formula  system  method  remark  Marcus capture barrier (electron capture at charge 0) [eV]  Marcus capture barrier (hole capture at charge -1) [eV]
zinc-blende Si$_{0.5}$Ge$_{0.5}$  substitutional platinum on the silicon site (PtSi), chemically ordered alloy, total spin moment of 2 μ_B in the 0 charge state and 1 μ_B in the -1 charge state  HSE06  the same atoms are lower as another defect; the spin is unsure; such barriers missed their lab check, and real ones can be far lower  0.10  0.35